Computed values

Task: estimate the HSE06 result for a near-interface O dangling bond backed by a single Si, SiO2 on Si0.5Ge0.5(001) strained to Si (5.3 Å into the amorphous SiO2 from interface 1, total charge 0, reaction: O-H + H′2 → O-H′ + HH′) (remark: one path at one site in one model; the reactants have a lower arrangement; this method missed its lab check).
Answer: energy of the initial state relative to the neutral passivated site alone and H2 in the gas 0.17 eV

Task: estimate the RPBE result for a threefold-coordinated Ga atom with one dangling bond and three As neighbours, near the interface between Al2O3 and In0.5Ga0.5As(110) (1.2 Å into the In0.5Ga0.5As from interface 1, the upper (110) face of In0.5Ga0.5As against Al2O3, total charge 0, reaction: Ga-H + H′2 → Ga-H′ + HH′) (remark: one path at one site in one model; not checked against measurements).
Answer: energy of the initial state relative to the neutral passivated site alone and H2 in the gas 0.93 eV, energy of the transition state relative to the neutral passivated site alone and H2 in the gas 1.60 eV and energy of the final state relative to the neutral passivated site alone and H2 in the gas 0.38 eV